Pd-Au-Sn compound Pd3AuSn2 [#164]
functional: r²SCAN
electronic density of states near the Fermi level (within about 0.2 eV): 0.350 states/eV per atom
direction-averaged ωp: 6.254 eV
basal-plane Drude plasma energy ħω_p: 6.712 eV
Drude plasma energy ħω_p along the c axis: 5.219 eV
product of resistivity and electron mean free path, averaged over directions: 11.22 10⁻¹⁶ Ω m²
ab-plane ρ × λ: 9.827 10⁻¹⁶ Ω m²

Mg3AuAl3Si2 (magnesium gold aluminum silicide) [#189]
functional: LDA
electronic density of states near the Fermi level (within about 0.2 eV): 0.288 states/eV per atom

CaSrGaSi (calcium strontium gallium silicide) [#38]
functional: optB86b-vdW
electronic density of states near the Fermi level (within about 0.2 eV): 0.370 states/eV per atom

ScTi2B4 (scandium titanium boride) [#71]
functional: WC
electronic density of states near the Fermi level (within about 0.2 eV): 0.472 states/eV per atom

HfZrSnTe6 (hafnium zirconium tin telluride) [#156]
functional: optB88-vdW
electronic density of states near the Fermi level (within about 0.2 eV): 0.292 states/eV per atom
modulus of rigidity (Hill average): 13.48 GPa
Young's modulus (Voigt–Reuss–Hill average): 34.56 GPa
elastic stiffness constant C11: 70.71 GPa
elastic stiffness constant C12: 22.96 GPa
elastic stiffness constant C13: 12.21 GPa

Ta4C2PS [#187]
functional: optB88-vdW
electronic density of states near the Fermi level (within about 0.2 eV): 0.367 states/eV per atom

Cu-Al compound Cu3Al [#139], cell parameters taken from Co3Al
functional: AM05
electronic density of states near the Fermi level (within about 0.2 eV): 0.249 states/eV per atom
mean Fermi velocity ⟨vF⟩: 12.12 10⁵ m/s

LuIrSi3 (lutetium iridium silicide) [#107]
functional: optB86b-vdW+U
electronic density of states near the Fermi level (within about 0.2 eV): 0.265 states/eV per atom

SrHg3Ga [I4mm], +1.5% uniaxial strain along [100], other dimensions held
functional: r2SCAN+SOC
electronic density of states near the Fermi level (within about 0.2 eV): 0.418 states/eV per atom

Ru-Ir compound RuIr [#187]
functional: LAK
electronic density of states near the Fermi level (within about 0.2 eV): 0.912 states/eV per atom
mean Fermi velocity ⟨vF⟩: 5.465 10⁵ m/s
direction-averaged ωp: 8.009 eV
basal-plane Drude plasma energy ħω_p: 8.043 eV
Drude plasma energy ħω_p along the c axis: 7.939 eV
product of resistivity and electron mean free path, averaged over directions: 5.088 10⁻¹⁶ Ω m²

Sr-Ag compound SrAg5 [#216], cell parameters taken from CaAg5
functional: GGA-PBEsol
electronic density of states near the Fermi level (within about 0.2 eV): 0.501 states/eV per atom

L12 Pt3Ti [#221]
functional: HSE
electronic density of states near the Fermi level (within about 0.2 eV): 0.199 states/eV per atom
mean Fermi velocity ⟨vF⟩: 3.803 10⁵ m/s

Ti5TaSb2 (titanium tantalum antimonide) [#115]
functional: LDA
electronic density of states near the Fermi level (within about 0.2 eV): 1.542 states/eV per atom

TiAlSi [P-62m]
functional: HSE
electronic density of states near the Fermi level (within about 0.2 eV): 0.615 states/eV per atom

fluorite-type In2Au, biaxial ε∥ = +0.5%, (110) plane
functional: r2SCAN+SOC
electronic density of states near the Fermi level (within about 0.2 eV): 0.328 states/eV per atom
mean Fermi velocity ⟨vF⟩: 11.49 10⁵ m/s
E(ε) − E(0): 0.100 meV atom⁻¹
average in-plane stress (tensile positive): 0.347 GPa

Pt-Rh compound Pt3Rh [#221], at 2 gigapascals
functional: WC
electronic density of states near the Fermi level (within about 0.2 eV): 1.817 states/eV per atom